Computed values

## bare NiSi (010) substrate (Pnma axes, b < a, c), surface Si atom (bonded to 4 Ni and Si, and to C of the adsorbate; 0.1 Å above the adsorbate-free surface's top heavy atom) beside intact adsorbed Cr(CO)6, coverage 0.89 per nm²
r²SCAN+rVV10 results
remark: the thin slab distorts; the surface is metastable, as it has a lower form; at best metastable, as a reacted form is lower
Si-Ni bond length (min): 2.27 Å
max. Si-Ni bond distance: 2.51 Å
d(Si–Si): 2.56 Å
interatomic distance of the Si-C bond (substrate to adsorbate): 1.88 Å